- orthorhombic IrCoSi2 [Pmn21, no. 31]: rSCAN (remark: doubtful: it includes the strain energy of another functional's geometry) mixing energy relative to IrSi and CoSi in the Pnma structure 14.70 meV/atom